| Compound | System | Functional | Remark | Aluminum 2p chemical shift excluding final-state screening, referred to the average photoemission line inside the amorphous Al$_{2}$O$_{3}$ film without the defect [eV] | Total minus initial-state Al 2p BE shift, both measured from the mean line inside the amorphous Al$_{2}$O$_{3}$ with the defect absent [eV] |
|---|---|---|---|---|---|
| a-Al$_{2}$O$_{3}$ on a-InGa$_{3}$Zn$_{2}$O$_{8}$ | Al atom (bonded to 4 O at 1.73 to 1.86 Å; 1.9 Å from the defect's centre; 0.2 Å into the amorphous InGa3Zn2O8 from the interface) at N on O's site with added H (charge +4; spin moment 2 μB; 0.4 Å into the amorphous InGa3Zn2O8 from the interface) in a stack | PBEsol ΔSCF on HSE06 geometries | atoms' shifts narrowly missed their lab check; one small model of the interface; includes a wider rearrangement of the stack; an unsure alignment; the frozen core made Al's shifts 12% off in test molecules; includes this model's interface dipole | 0.31 | -0.12 |